With optB88-vdW, we obtain for Be2Ge2As3P (space group Pm) (remark: doubtful: it includes the strain energy of another functional's geometry) an energy of mixing from BeGeAs2 and BeGeP2 in the R3m structure of -0.057 meV/atom.